Simulation summary

TiNbCo2Al10 (I4/mmm) was studied in PET-OMat-S (machine-learned potential), where its isotropic aggregate VS equals 4.162 km/s and its elastic Debye temperature θD equals 551.5 K. Within MACE-MPA-0 (machine-learned potential), Ti4Fe2PdPtSb4 (I-4) is found to have an isotropic aggregate VS of 2.434 km/s and an elastic Debye temperature θD of 310.8 K. Within PET-OMAD-S (machine-learned potential), BeMg2TeSeS (Cm) is found to have an isotropic aggregate VS of 2.304 km/s and an elastic Debye temperature θD of 268.4 K. ordered Cd0.5Hg0.5S0.5Se0.5 (Cm) was studied in Stillinger-Weber (force field), where its isotropic aggregate VS equals 2.045 km/s and its elastic Debye temperature θD equals 228.3 K. Within MACE-MPA-0 (machine-learned potential), ordered Ba0.5Sr1.5InGaO5 (P1) is found to have an isotropic aggregate VS of 2.880 km/s and an elastic Debye temperature θD of 383.6 K. ordered Cs0.75K0.25AcCl4 (R-3m) was studied in PET-MAD-S 1.6 (machine-learned potential), where its isotropic aggregate VS equals 1.444 km/s and its elastic Debye temperature θD equals 149.9 K. Within MACE-MPA-0 (machine-learned potential), Mn3CoIr2Si6 (C2/m) is found to have an isotropic aggregate VS of 2.763 km/s and an elastic Debye temperature θD of 411.9 K. Within PET-OMAD-S (machine-learned potential), ordered Mg0.25Zn0.75WN2 (C2/m) is found to have an isotropic aggregate VS of 3.066 km/s and an elastic Debye temperature θD of 478.5 K. Within MACE-MPA-0 (machine-learned potential), La2Cu4As3P (Amm2) is found to have an isotropic aggregate VS of 2.027 km/s and an elastic Debye temperature θD of 257.1 K. ordered AgAl0.75Ga0.25S2 (C2) was studied in PET-OMAD-S (machine-learned potential), where its isotropic aggregate VS equals 2.142 km/s and its elastic Debye temperature θD equals 261.9 K. V3CrRh20 (Fmm2) was studied in SevenNet-0 (machine-learned potential), where its isotropic aggregate VS equals 2.216 km/s and its elastic Debye temperature θD equals 309.4 K. PtCu2Ni4 (P-1) was studied in EAM (force field), where its isotropic aggregate VS equals 2.528 km/s and its elastic Debye temperature θD equals 375.5 K. Within DFT-PBEsol, CoCu2Al3 (P3m1) is found to have an isotropic aggregate VS of 3.184 km/s and an elastic Debye temperature θD of 451.2 K. ordered Cs0.5Rb0.5F2 (Cmmm) was studied in DFT-r2SCAN, where its isotropic aggregate VS equals 1.773 km/s and its elastic Debye temperature θD equals 216.2 K. Within DFT-r2SCAN, Mg3Ta2TiOs6 (Cmmm) is found to have an isotropic aggregate VS of 2.592 km/s and an elastic Debye temperature θD of 347.2 K. CoCu7Al2 (Pm) was studied in EAM (force field), where its isotropic aggregate VS equals 1.917 km/s and its elastic Debye temperature θD equals 275.6 K. AgRh3NiPt4 (Fmm2) was studied in PET-OMat-S (machine-learned potential), where its isotropic aggregate VS equals 2.210 km/s and its elastic Debye temperature θD equals 300.4 K. Within SevenNet-l3i5 (machine-learned potential), TiCuNi4 (R3m) is found to have an isotropic aggregate VS of 3.073 km/s and an elastic Debye temperature θD of 449.0 K. Within PET-OMAD-S (machine-learned potential), HfZr4Al (Amm2) is found to have an isotropic aggregate VS of 2.518 km/s and an elastic Debye temperature θD of 302.5 K. ZrMnCu4 (F-43m) was studied in DFT-r2SCAN, where its isotropic aggregate VS equals 2.872 km/s and its elastic Debye temperature θD equals 397.7 K. Mg2Sc2Pd3Pt9 (I4/mmm) was studied in MACE-MPA-0 (machine-learned potential), where its isotropic aggregate VS equals 2.166 km/s and its elastic Debye temperature θD equals 286.8 K. ordered MnCo4Al1.5In1.5 (Pm) was studied in SevenNet-0 (machine-learned potential), where its isotropic aggregate VS equals 2.239 km/s and its elastic Debye temperature θD equals 320.5 K. Sr2VInAl2S8 (P-42m) was studied in PET-OMat-S (machine-learned potential), where its isotropic aggregate VS equals 2.244 km/s and its elastic Debye temperature θD equals 253.7 K. Within PET-OMat-S (machine-learned potential), Ba3Mg5ZnSb6 (P31m) is found to have an isotropic aggregate VS of 2.214 km/s and an elastic Debye temperature θD of 229.0 K. Within DFT-PBEsol, Al2Si2S5O (Cm) is found to have an isotropic aggregate VS of 4.180 km/s and an elastic Debye temperature θD of 533.7 K. Yb2NbAsO8 (I-4m2) was studied in MACE-MPA-0 (machine-learned potential), where its isotropic aggregate VS equals 1.633 km/s and its elastic Debye temperature θD equals 224.1 K. Within MACE-MPA-0 (machine-learned potential), SrAg2AuGa4 (I4/mmm) is found to have an isotropic aggregate VS of 1.322 km/s and an elastic Debye temperature θD of 159.2 K. Ba4Mg4PbGe3 (I4mm) was studied in DFT-r2SCAN, where its isotropic aggregate VS equals 2.196 km/s and its elastic Debye temperature θD equals 232.2 K. Within DFT-r2SCAN, Rb2TeBr3ClI2 (Cm) is found to have an isotropic aggregate VS of 1.094 km/s and an elastic Debye temperature θD of 107.9 K. CaBiSbO4 (Cm) was studied in SevenNet-l3i5 (machine-learned potential), where its isotropic aggregate VS equals 1.696 km/s and its elastic Debye temperature θD equals 217.4 K. Al5GaN5P (R3) was studied in PET-OMat-S+D3(BJ) (machine-learned potential), where its isotropic aggregate VS equals 5.106 km/s and its elastic Debye temperature θD equals 741.4 K. Within PET-OMAD-S (machine-learned potential), SnPbGe10S2Se10 (Cm) is found to have an isotropic aggregate VS of 2.069 km/s and an elastic Debye temperature θD of 242.4 K.